{"compound": "a bilayer of PtSSe (Se-Pt-S from the bottom) on PtS2 in AbC BcA stacking", "system": "sites lettered from the bottom, anions in capitals, strained to a common lattice", "method": "LDA", "remark": "not checked against measurements", "VBM relative to the vacuum level above [eV]": -6.350, "conduction-band minimum (CBM) measured from the upper-surface vacuum level [eV]": -5.367}
{"compound": "amorphous Ga-Zn oxide (Ga:Zn = 1:2)", "system": "Zn atom (bonded to 4 O; 2.44 Å from the defect) at interstitial H (charge +1; as a hydroxyl; nearest metals Zn at 2.4 Å, Zn at 2.5 Å, Ga at 2.6 Å, Zn at 2.7 Å and Ga at 3.4 Å)", "method": "r²SCAN", "remark": "such values missed their lab check; a learned potential made the glass; includes a lasting rearrangement of the glass", "⁶⁷Zn NQCC (C_Q) [MHz]": -5.1, "η (EFG)": 0.53}
{"compound": "Nb₃Al", "space_group": "No. 223", "method": "r²SCAN", "remark": "not checked against measurements", "area-normalized bulk ballistic conductance G_bal/A along [111] at 300 K [×10¹⁵ S/m²]": 1.02}
{"compound": "OH-covered β-Ga₂O₃(010) (terminal hydroxyl density 5.8 nm⁻², bridging hydroxyl density 5.8 nm⁻²)", "system": "C atom (bonded to 3 H and O) of intact adsorbed MeOH, θ = 0.73 nm⁻²", "method": "r2SCAN on r2SCAN+rVV10 geometries", "ground-state Bader charge of C [e]": 0.45, "Bader charge of C with the core hole (hole charge included) [e]": -0.61, "ΔN_Bader of the adsorbate (core-hole state minus ground state, overestimates charge transfer)": 0.13}
{"compound": "amorphous SiO₂ surface bearing 1.4 free OH groups per square nanometer", "system": "etch step (*O)3Si(OH) + HF(g) + NH3(g) → (*O)2SiF(OH) + *OH + NH3(g) (HF breaking the Si-O back bond, with NH3 as the proton's relay), initial d(Si-O) = 1.62, 1.63, 1.65, 1.66 Å at the reacting Si, 1.66 Å bond broken, cell area 1.45 nm²", "method": "HSE06-D3(BJ)//r2SCAN+rVV10 with a ωB97M-V cluster correction", "remark": "not checked against measurements; one patch of a glass that a learned potential made; one site of one small amorphous model; the surface is metastable, as it has a lower form", "coadsorption energy E_coads of both reactant molecules (negative = bound) [eV]": -1.34, "final-state energy relative to the separated reactants (products still adsorbed) [eV]": -2.69}
{"compound": "N-incorporated SiO₂ on the polar surfaces of 4H-SiC", "system": "Si atom (bonded to 4 O at 1.61 to 1.75 Å; 2.5 Å from the defect's centre; 4.6 Å into the amorphous SiO2 from the interface at the Si face (0001) of 4H-SiC) at an O vacancy (charge +1; spin moment 1 μB; 5.4 Å into the amorphous SiO2 from the interface at the C face (000-1) of 4H-SiC) in a stack", "method": "r2SCAN ΔSCF on HSE06 geometries", "remark": "atoms' shifts narrowly missed their lab check; one small model of the interface; the mean of any spin-split line; the carrier is trapped on other atoms nearby; the frozen core made Si's shifts 12% too large in test molecules; includes this model's interface dipole; not converged with the cell's size", "Si 2p XPS peak shift toward higher binding energy relative to the mean line inside defect-free 4H-SiC [eV]": 4.43}
{"compound": "TDMAT adsorbate on the otherwise clean Al(111) surface", "system": "0.91 intact molecules per nm²", "method": "r2SCAN+rVV10", "remark": "this method missed its lab check; partly dissociated, with a bond stretched by over 18%", "adsorption energy (negative if bound) [eV]": -1.30}
{"compound": "reaction Ni(tmeda)Cl2* → Ni(CH3N(CH2)CH2CH2N(CH3)CH3)Cl2* + H* on Al/Ni-terminated NiAl(110) precovered with 7.3 CH3 per nm²", "system": "1.64 nm² cell, tmeda: tetramethylethylenediamine", "method": "harmonic transition-state theory on rev-vdW-DF2", "remark": "this method missed its lab check on clean surfaces' barriers; any barrier to entering the layer is left out; may be too fast, as any rise to the separated fragments isn't counted; further bonds break past the saddle", "log₁₀ of the reaction probability per gas-surface collision at 300 °C, without blocking by the layer": -4.5}
{"compound": "vacancy on the Ga site near the interface of HfO₂ and GaN (0001)", "system": "interface 2: N-polar GaN(0001̄) against HfO₂, site 1.6 Å into GaN with 4 N neighbours", "method": "HSE06", "remark": "one site in one model; includes a wider rearrangement of the stack; not converged with the cell's size; this method missed its lab check; includes rebonding", "vertical charge transition level above the GaN VBM (charge +1 → 0) [eV]": 3.13, "relaxation energy after the vertical transition from charge +1 to 0 [eV]": 1.24, "vertical charge transition level above the GaN VBM (charge 0 → +1) [eV]": 0.79, "relaxation energy after the vertical transition from charge 0 to +1 [eV]": 1.10, "mass-weighted structural difference between the equilibrium geometries in charge states +1 and 0 [amu^½ Å]": 4.8}
{"compound": "bare β-Si3N4(0001)", "system": "O atom (in C3H7O; bonded to C, and to Si of the surface) of reacted iPrOH (split into C3H7O (on Si) and H (on N)), coverage 0.67 per nm²", "method": "r2SCAN ΔSCF on r2SCAN+rVV10 geometries", "remark": "not checked against measurements; the surface is metastable, as it has a lower form; other products may be lower", "core-level O 1s binding-energy shift relative to O bonded to H and C in gaseous iPrOH [eV]": -1.52, "initial-state part of the O 1s shift (relative to O bonded to H and C in gaseous iPrOH) [eV]": 0.45, "final-state (screening) part of the O 1s shift (relative to O bonded to H and C in gaseous iPrOH) [eV]": -1.97}
{"compound": "gaseous Sn(NH2)4", "system": "name: tetraamidotin", "method": "G0W0@ωB97X-D3(BJ)//ωB97X-D3(BJ)", "remark": "not checked against measurements", "binding energy of occupied level 8 counted down from the HOMO, degenerate levels counted once [eV]": 16.8, "binding energy of occupied level 9 counted down from the HOMO, degenerate levels counted once [eV]": 25.9, "binding energy of occupied level 10 counted down from the HOMO, degenerate levels counted once [eV]": 26.5}
{"compound": "CH₂OH* → CH₂* + OH* step on Al-terminated D0₂₃ ZrAl₃(110)", "method": "harmonic transition-state theory on rev-vdW-DF2", "remark": "this method missed its lab check on barriers", "log10 of the forward rate constant in s⁻¹ at 200 °C": 6.5, "log10 of the forward rate constant in s⁻¹ at 300 °C": 7.8, "log10 of the forward rate constant in s⁻¹ at 400 °C": 8.7, "log10(k_rev/s⁻¹) at 300 °C, per site at unit coverages": -9.1}
{"compound": "bare Cu(111) surface", "system": "C atom (bonded to 2 H, C and S; one of 2 alike) of intact adsorbed Et2S, θ = 1.14 nm⁻²", "method": "r2SCAN ΔSCF on r2SCAN+rVV10 geometries", "remark": "its lab check passed, but had no case like this", "C 1s binding energy (referenced to the Fermi level, calibrated to one measured line) [eV]": 285.44}
{"compound": "reaction 2 RuCl4(g) + 11 AlH(CH3)2(g) → Ru2Al3(s) + 8 AlH(CH3)Cl(g) + 3/2 H2(g) + 14 CH3(g)", "method": "ωB97M-V with measured sublimation enthalpies and rev-vdW-DF2's formation energy of the solid", "remark": "this method missed its lab check", "ΔH_r at 298 K [eV]": 4.69}
{"compound": "In-substituted Pbca HfO₂ (antipolar orthorhombic), In/(all cations) = 6.25%, compensating O vacancy site fraction = 1.56%", "system": "in-plane cell vectors of the polar phase's (001) plane scaled by 0% biaxial strain, own orientation of lowest energy, one special quasi-random Hf₃₀In₂O₆₃ cell", "method": "HSE06 on r2SCAN+rVV10 geometries", "remark": "not checked against measurements", "computed band-gap energy (counting any defect levels) [eV]": 5.3}
{"compound": "In-Ga-O in the amorphous phase (In:Ga at. ratio 1:2)", "system": "Ga atom (neighbours O at 1.84, 1.89 and 1.91 Å; H at 1.52 Å; nearest metal Ga at 2.68 Å; 1.52 Å from the defect) at an O vacancy holding one H (charge -1; as H on metal; the missing O was bonded to 2 In and 2 Ga; nearest metals In at 1.8 Å, Ga at 2.0 Å, In at 2.1 Å, Ga at 2.5 Å and Ga at 3.7 Å)", "method": "r²SCAN", "remark": "not checked against measurements; a learned potential made the glass; metals trap two of the electrons, and in HSE06 such forms are almost never as stable as charge +1; without the cell's charged background, about 0.2 eV higher per unit of positive charge; with the core hole its sign may differ", "initial-state chemical shift of the Ga 1s binding energy from its mean in the defect-free film [eV]": 0.05, "defect-induced initial-state shift in the Ga 1s binding energy of the same atom [eV]": -0.21}